DFT results

In the lab, undoped SiO2 (phase not stated) shows a band gap of 9.0 eV (300 K). Within B1WC, the point defect Bi(Si) in β-cristobalite silicon(IV) oxide (I-42d) (25% Bi) is found to have a calculated widest gap near the Fermi level of 3.960 eV, a calculated gap between filled and empty levels of 1.810 eV, a net spin moment of the cell of 1 μB and a largest spin moment on one atom of 0.292 μB. The (001) face of scandium sesquiselenide (Fddd) (5.7 Å film) was studied in HSE06, where its electron affinity equals 3.52 eV. The (11-20) face of Cu4GaTe5 (R3m) (8.3 Å film) was studied in PBEsol, where its surface energy equals 0.41 J/m2. Within PET-OMat-S (machine-learned potential), the point defect Ti(Ta) in TaNbCo3Cu (R3m) (1 in 4) is found to have a substitution energy of -0.31 eV. Within r²SCAN, the (11-20) face of Ca4In3 (R-3) (14.5 Å film) is found to have a density of states within about 0.2 eV of the Fermi level of 0.735 states/eV per atom. Within PBEsol, the (0001) face of AgAl (P6_3/m) (9.4 Å film) is found to have a density of states within about 0.2 eV of the Fermi level of 0.286 states/eV per atom. Within DD-r²SCANH, the point defect Na(Ag) in lunar caustic (P2_12_12) (1 in 8) is found to have a calculated widest gap near the Fermi level of 5.327 eV and a calculated gap between filled and empty levels of 5.327 eV. Sc3InN2 (P63/mmc) was studied in LDA, where its density of states within about 0.4 eV of the Fermi level equals 0.367 states/eV per atom. Experiment gives bulk AgGaTe2 (chalcopyrite, I-42d) a band gap of 1.32 eV (298 K, direct). Within r²SCAN, the (010) face of silver gallium ditelluride (P2_1/c) (4.1 Å film) is found to have a calculated band gap of 2.15 eV. Within PBEsol, BaSrCa2Sb2O (Imm2) (remark: doubtful: two programs disagree under PBEsol) is found to have a mean electronic relative permittivity of 9.351 and a long-wavelength refractive index (mean over directions) of 3.058. Within HSE06, Mg4Ag2InGaS8 (Amm2) is found to have an onset of strong absorption (10 per μm) of 4.213 eV, a reflectance at 589 nm of 14.17 %, a refractive index at 589 nm of 2.207, an extinction coefficient at 589 nm of 0.000, a refractive index at 193 nm of 2.575 and an extinction coefficient at 193 nm of 0.978. The point defect Te(Br) (6-fold site) in RbLiBr2 (P4/nmm) (1 in 16) was studied in r²SCAN, where its net spin moment of the cell equals 1 μB and its largest spin moment on one atom equals 0.502 μB. A sheet of GaAlSeS (P3m1) (4 layers) was studied in vdW-DF3-opt1 (remark: doubtful), where its electron affinity equals 3.64 eV. Within HSE06+D3, a sheet of ZrSn2S2Se4 (C2/m) (2 layers) is found to have a cleavage energy of 0.23 J/m2. KCaAs (P4/nmm) was studied in PBEsol, where its static permittivity equals 15.1. The point defect Bi(Cu) in copper (Fm-3m) (1 in 27) was studied in r²SCAN+SOC (remark: doubtful), where its density of states within about 0.4 eV of the Fermi level equals 0.313 states/eV per atom.